When a (100)-oriented Cr2VO5 surface (Cmcm) is calculated with r2SCAN, the surface energy is 1.1 J/m2.